{"compound": "fcc Ni(100)/cubic NaF(100)", "method": "r²SCAN+rVV10", "shortest nearest-neighbor distance across the interface [angstrom]": 2.05, "interface dipole [eV]": 1.62}
{"compound": "Ti5Si3 on CdS(0001)", "method": "DFT (r2SCAN)", "specific interfacial energy [J m⁻²]": -0.374}
{"compound": "cubic RbBr(100)/orthorhombic Ag₂BaSnS₄(001) heterostructure", "method": "r²SCAN+rVV10 with HSE06 band edges", "E_v(RbBr) - E_v(Ag₂BaSnS₄) [eV]": -1.99, "E_c(RbBr) - E_c(Ag₂BaSnS₄) [eV]": 2.05}
{"compound": "BeTe(001) contacted by Ti", "method": "DFT (r2SCAN)", "specific interfacial energy [J m⁻²]": 0.0443}
{"compound": "cubic BaMoO₃(111)/hexagonal Hf(0001)", "method": "r²SCAN+rVV10", "work of separation (WoS) [J m⁻²]": 3.42, "shortest nearest-neighbor distance across the interface [angstrom]": 2.12, "Φ(BaMoO₃) − Φ(Hf) [eV]": -0.459}
{"compound": "trigonal SiO₂(101̄0)/hexagonal GaN(101̄0) heterostructure", "method": "r²SCAN+rVV10 with HSE06 band edges", "E_v(SiO₂) - E_v(GaN) [eV]": -1.56, "E_c(SiO₂) - E_c(GaN) [eV]": 3.10, "experimental value": "the interface of GaN with SiO2: valence band offset = 3.2 eV (GaN's edge is the higher, PEALD SiO2, XPS), conduction band offset = 3.6 eV (SiO2's edge is the higher, MBE film, in situ XPS/UPS)"}
{"compound": "orthorhombic Zr₃AlN(001)/SiC(110) (F4̄3m)", "method": "r²SCAN+rVV10 with HSE06 band edges", "remark": "this method failed a lab check: a barrier's change between two metals on one substrate", "Schottky barrier Φ_n [eV]": 0.692, "Schottky barrier Φ_p [eV]": 1.53}
{"compound": "α-Ti₃AlC₂(0001)/orthorhombic GeSe(100)", "method": "r²SCAN+rVV10", "shortest nearest-neighbor distance across the interface [angstrom]": 2.45, "interface dipole [eV]": 1.18}
{"compound": "Cmcm CrB(111) on P63mc AlN(10-10)", "method": "r²SCAN+rVV10 with HSE06 band edges", "remark": "this method failed a lab check: a barrier's change between two metals on one substrate", "Schottky barrier Φ_n [eV]": 2.53, "Schottky barrier Φ_p [eV]": 3.12}
{"compound": "Fe₉Co₆B₂", "space_group": "I4₁/amd", "method": "DFT (r2SCAN)", "volume [Å³/atom]": 10.7}
{"compound": "TiNb₂V₉B₈C₄", "space_group": "Cmmm", "method": "DFT (r2SCAN)", "ρ_calc [g/cc]": 5.95, "energy of cohesion [eV per atom]": 6.62, "Fermi-level density of states [per eV per atom]": 0.538}
{"compound": "Pt3Pd on amorphous HfO2", "method": "r²SCAN with HSE06 band edges", "remark": "a learned potential made the glass; doubtful", "Schottky barrier Φ_p [eV]": 2.77}
{"compound": "Zr₂Ta₂GaB₆", "space_group": "R3̄m", "method": "DFT (r2SCAN)", "ρ_calc [g/cc]": 9.10, "decomposition energy (negative if stable) [meV/atom]": 91, "energy of cohesion [eV per atom]": 6.93, "Fermi-level density of states [per eV per atom]": 0.27}
{"compound": "NaSbO3/PbGeO3 on CaTiO3(001)", "method": "a dielectric-dependent hybrid + spin-orbit coupling", "E_v(NaSbO₃) - E_v(PbGeO₃) [eV]": -1.87, "computed bandgap of NaSbO₃ [eV]": 3.93, "computed bandgap of PbGeO₃ [eV]": 0.847}
{"compound": "hexagonal Ti(0001)/orthorhombic ZnSiN₂(010), fit 2", "method": "r²SCAN+rVV10 with HSE06 band edges", "remark": "this method failed a lab check: a barrier's change between two metals on one substrate", "Schottky barrier Φ_n [eV]": 1.71, "Schottky barrier Φ_p [eV]": 3.17}
{"compound": "junction between Ga₀.₄₃₇₅In₀.₅₆₂₅As and Al₀.₃₇₅In₀.₆₂₅As grown on InAs(001)", "method": "HSE06 + spin-orbit coupling", "E_c(Al0.375In0.625As) - E_c(Ga0.4375In0.5625As) [eV]": 0.404, "E_v(Ga0.4375In0.5625As) - E_v(Al0.375In0.625As) [eV]": 0.233, "computed bandgap of Ga0.4375In0.5625As [eV]": 0.208, "computed bandgap of Al0.375In0.625As [eV]": 0.845}